Computed values

Compound; Case; Functional; Remark; Result
amorphous InGaZnO4 (cooled at 270 K/ps); "O atom (bonded to 1 In and 3 Zn; 3.08 Å from the defect) at interstitial H (charge -1; as H on metal; nearest metals Ga at 1.6 Å, Zn at 3.0 Å, In at 3.0 Å, Zn at 3.1 Å and Ga at 3.2 Å)"; LAK on r2SCAN geometries; "such values missed their lab check; a learned potential made the glass; usually not the lowest form at this charge; includes a lasting rearrangement of the glass"; quadrupole coupling C_Q of ¹⁷O 1.90 MHz
ZnO (space group P63mc) doped with 1.2×10²¹ cm⁻³ Y (2.78% of the Zn sublattice); periodic array of neutral dopants, at the undoped r2SCAN lattice, no spin-orbit coupling; LAK on r2SCAN geometries; the same calculation in HSE06 missed its lab check; "Fermi level above the valence band edge 2.670 eV; rise of the absorption edge 1.343 eV; optical effective mass of the electrons 0.470 m_e; unscreened plasma energy 1.86 eV"
clean C54-TiSi2(001) surface; reaction HfI4 → HfI3* + I*, 1.57 nm² cell; r2SCAN+rVV10; "other bonds change too; the saddle may be that of another motion; the slab has a lower form"; "Hf-I distance at the transition state (a bond that the reaction breaks) 5.27 Å; lower bound on the transition state's imaginary frequency 28 cm-1; zero-point correction to the transition-state energy (relative to the separated reactants) 0.02 eV"
dissociative (e,2e) reaction of gas-phase BBrI leading to neutral BI and the Br⁺ ion; -; CCSD(T)//ωB97X-D3(BJ); not checked against measurements; thermochemical threshold energy at 0 K 14.46 eV